Calculated properties

Ag(111) (clean surface), Cl atom (in Cl4Mo; bonded to Mo, and to 2 Ag of the surface) of the adsorbed product of the step MoCl5 → MoCl4* + Cl*, coverage = 0.87/nm2 by RPBE ΔSCF on r2SCAN+rVV10 geometries (remark: its lab check passed, but had no case like this; may be in another magnetic state; the product may have lower forms) → core-level Cl 2p3/2 binding energy (from the Fermi level, calibrated to one measured line) 197.08 eV